{"formula": "Sr2IrZn", "sg": "#160", "xc": "vdW-DF", "DOS near E_F (about ±0.2 eV) [states/eV per atom]": 0.681, "mean Fermi velocity ⟨v_F⟩ [10⁵ m/s]": 4.339}
{"formula": "Ca3Mg2Al7", "case": "(100) film, about 14 Å thick (on the ordered crystal's own axes), with Sn for the outermost Al", "xc": "HSE06", "remark": "doubtful: a label or description may not fit the structure that was computed", "WF [eV]": 3.42}
{"formula": "YRu6P4", "sg": "#187", "case": "neutral vacant ruthenium site (VRu) (12-fold site), 33-atom cell", "xc": "PBEsol", "remark": "doubtful: the average over energy may be far from the value at the Fermi level itself, and can even change the other way", "DOS near E_F (about ±0.4 eV) [states/eV per atom]": 0.506}
{"formula": "Sr2Pt4Si3", "sg": "I-4m2", "case": "(100) surface, 8.3 Å film", "xc": "r2SCAN", "DOS near E_F (about ±0.2 eV) [states/eV per atom]": 0.516}
{"formula": "Ga2AlAs2Sb", "sg": "#6", "case": "neutral vacant aluminum site (VAl) (next to 3 As and 1 Sb), 24-atom cell", "xc": "HSE06", "computed widest gap in the density of states around E_F [eV]": 0.718, "computed electronic gap between occupied and empty levels [eV]": 0.000}
{"formula": "SrBiO2Cl (0 1 0) surface", "sg": "#11", "case": "8.4 Å film", "xc": "HSE06", "average distance from each atom to its closest neighbor [angstrom]": 2.313, "film thickness measured between the outermost atomic centers [angstrom]": 6.409, "smallest interatomic separation [angstrom]": 2.025}
{"formula": "TiSnTe4", "sg": "#36", "xc": "rev-vdW-DF2", "heat of formation [eV atom⁻¹]": -0.39}
{"formula": "AlB2-type zirconium boride (10-11) surface", "case": "12.9 Å film", "xc": "MS-B86bl", "DOS near E_F (about ±0.2 eV) [states/eV per atom]": 0.204}
{"formula": "Sr2ZnGeN", "sg": "#11", "xc": "r2SCAN", "heat of formation [eV atom⁻¹]": -0.65}
{"formula": "Zr5Al3N", "sg": "#193", "case": "sulfur at the nitrogen position (SN), 1 in 4", "xc": "HSE12", "DOS near E_F (about ±0.4 eV) [states/eV per atom]": 0.418}
{"formula": "CaLaAuZn (1 1 0) surface", "sg": "#216", "case": "7.7 Å film", "xc": "HSE06", "computed band gap [eV]": 0.00}
{"formula": "KMgAgS2", "sg": "#13", "xc": "HSE06", "computed widest gap in the density of states around E_F [eV]": 3.267, "computed electronic gap between occupied and empty levels [eV]": 3.267}
{"formula": "MgPdF4", "case": "(010)-oriented slab, about 13 Å thick ({110} on the underlying tetragonal axes), with Br for the outermost F", "xc": "PBEsol", "average distance from each atom to its closest neighbor [angstrom]": 2.077, "geometric thickness (center to center of the outermost atoms) [angstrom]": 14.06, "distance from a substituent to the closest unsubstituted atom of the slab [angstrom]": 2.602}
{"formula": "ZrRhAs", "sg": "F-43m", "xc": "RS-DDH", "computed widest gap in the density of states around E_F [eV]": 1.605, "computed electronic gap between occupied and empty levels [eV]": 1.605}
{"formula": "MgLaCd", "sg": "#63", "xc": "SCAN", "remark": "doubtful: it includes the strain energy of another functional's geometry", "heat of formation [eV atom⁻¹]": -0.31}
{"formula": "CsAgBr2", "case": "(100)-oriented slab, about 10 Å thick, with Au for the outermost Ag", "xc": "HSE06", "computed min. direct gap [eV]": 3.750}
{"formula": "Pd4Cu3Ga2", "case": "(10-10) film, about 7 Å thick (on the ordered crystal's own axes), with Zn for the outermost Cu", "xc": "HSE06", "remark": "doubtful", "DOS near E_F (about ±0.2 eV) [states/eV per atom]": 0.291}
{"formula": "In2SnTeO8", "sg": "Cmmm", "case": "(010) surface, 7.0 Å film", "xc": "HSE12s+SOC", "computed min. direct gap [eV]": 3.478}
{"formula": "B2NP (1 1 0) surface", "sg": "#26", "case": "12.5 Å film", "xc": "SCAN", "ionization energy [eV]": 5.31}
{"formula": "BeZnS2", "sg": "#122", "case": "neutral vacant zinc site (VZn), 32-atom cell", "xc": "TASK", "cell spin magnetic moment [μB]": 2, "largest local spin magnetic moment μ_spin [μB]": 0.313}
{"formula": "Ba2Pd6AlSb (11-20) surface", "sg": "#166", "case": "13.7 Å film", "xc": "vdW-DF3-opt2", "remark": "doubtful: the cells may differ in a second way, such as a distortion that only some of them made, so their differences needn't come from the stated change", "WF [eV]": 4.26}
{"formula": "wolframite-type iron(III) vanadate (0 0 1) surface", "sg": "#13", "case": "7.1 Å film", "xc": "PBEsol", "remark": "not the ground state", "specific surface energy [J m⁻²]": 1.07}
{"formula": "Ag2MnF6", "sg": "#12", "case": "oxygen at the fluorine position (OF) (site 2 of 2), 8.33% O", "xc": "HSE06", "remark": "doubtful", "computed widest gap in the density of states around E_F [eV]": 1.299}
{"formula": "Al5P3As2 (0 1 0) surface", "sg": "#8", "case": "7.8 Å film", "xc": "r2SCAN+D3(BJ)", "remark": "doubtful: it includes the strain energy of another functional's geometry", "specific surface energy [J m⁻²]": 1.09}